Calculations on Ni(CH2CHCH)Cp adsorbed on Al-terminated NiAl(100) with rev-vdW-DF2 yield a net Bader charge on the adsorbate of -3.86 e, a work function change on adsorption (one adsorbate per 1.0 nm²) of -0.39 eV and a highest harmonic wavenumber of the adsorbate of 3074 cm-1.
With rev-vdW-DF2, we obtain for the CHCHCCH(O)CH2CH2CCH adsorbate on Rh(100) a net Bader charge on the adsorbate of -1.08 e, a work function change on adsorption (one adsorbate per 1.16 nm²) of -0.91 eV and a highest harmonic wavenumber of the adsorbate of 2978 cm-1.